{"compound": "monoclinic MoIr5(010) surface", "space_group": "C2/m, monoclinic", "system": "5.8 Å slab", "method": "HSE06", "remark": "doubtful: it includes the strain energy of another functional's geometry", "surface formation energy [J/m2]": 3.59}
{"compound": "tetragonal Fe2HfF8(110) surface", "space_group": "I-42m, tetragonal", "system": "10.4 Å slab", "method": "PBEsol+U", "maximum local spin moment [Bohr magnetons]": 3.776}
{"compound": "MgHfAs2", "space_group": "R-3m", "method": "MS1", "D(E) averaged from about 0.2 eV below to about 0.2 eV above EF [states/eV per atom]": 0.173, "avg. Fermi velocity vF [10⁵ m/s]": 5.859}
{"compound": "cubic ZrIrPdAl(110) surface", "space_group": "F-43m, cubic", "system": "6.7 Å slab", "method": "PET-OMat-S (machine-learned potential)", "surface formation energy [J/m2]": 1.37}